First-principles data

Formula; Space group; Case; experiment; Method; Remark; Result
ordered SrMo2Si1.5Ge0.5C; I4mm, tetragonal; -; -; vdW-DF-cx; doubtful: it includes the strain energy of another functional's geometry; energy of formation -0.33 eV per atom
Ga3N2As; P3m1, trigonal; -; -; HSEsol; -; volume 14.3 Å³ per atom
Ba3La; Pmm2; -; -; r²SCAN; doubtful; mean Fermi velocity 2.100 10⁵ m/s
defect stannite ZnGa2Se4; -; -; ZnGa2Se4 (defect chalcopyrite (uncertain)): density = 5.21 g/cm³; HSE; -; "lattice constant a 5.474 Å; lattice constant c 11.36 Å; density 5.082 g/cm³; mean distance to the nearest neighbour 2.437 Å; mean distance from Se to its 3 nearest neighbours 2.445 Å"
La3Zn2; I4/mmm; -; -; WC; -; volume 26.8 Å³ per atom
Zr2Al; I4/mcm, tetragonal; +3% uniaxial strain along [100]; -; HSE; -; lowest optical phonon at the zone centre (negative if imaginary) 92.16 cm⁻¹
AgCuAl2Te4; I-42m, tetragonal; -; -; GGA-PBEsol; -; "hole mass (harmonic mean over directions) 0.205 m_e; shear modulus (Hill average) 20.51 GPa; Young's modulus (Hill average) 54.65 GPa; elastic constant C11 71.62 GPa; elastic constant C12 46.58 GPa; elastic constant C13 45.08 GPa"
Na7BiO6; R3, rhombohedral; -; -; r²SCAN+D3(BJ)-ATM; without LO-TO splitting; top optical phonon 551 cm⁻¹
ZrTi2Ga4; I4/mmm, tetragonal; -; -; PET-OMAD-S (machine-learned potential); -; volume 16.2 Å³ per atom
Li2LaAlO4; I-42m; +1.6% biaxial strain in the (110) plane; -; r²SCAN+D3(BJ); -; volume 11.3 Å³ per atom
Ti3VC2Si2; P3m1; -; -; GGA-PBEsol; -; volume 12.2 Å³ per atom
VCrB2; Amm2; at 10 GPa; -; r²SCAN; -; "lattice constant a 2.897 Å; lattice constant b 2.937 Å; lattice constant c 7.815 Å; density 6.221 g/cm³; mean distance to the nearest neighbour 1.961 Å"
GeSe2; P-3m1, trigonal; -; -; r²SCAN; -; volume 24.2 Å³ per atom
Lu2NiZnSi2; Pmm2, orthorhombic; -; -; PET-OMat-S (machine-learned potential); without LO-TO splitting; top optical phonon 369 cm⁻¹
Co3RhFe2Ga2; Fmmm, orthorhombic; -; -; r²SCAN; -; volume 12.1 Å³ per atom
BeZn4Se5; I-4; -; -; r²SCAN; -; energy of formation -0.86 eV per atom